We ran r2SCAN on Li2TlAlO4 (I-42m) and found that its density is 5.59 g cm⁻³ and its cohesive energy of the solid is 4.61 eV atom⁻¹. We ran r2SCAN on W2Re3Co3B4 (Pm) (no spin) and found that its density is 15.16 g cm⁻³, its cohesive energy of the solid is 6.67 eV atom⁻¹ and its electronic density of states at the Fermi level N(E_F) is 0.505 per eV per atom.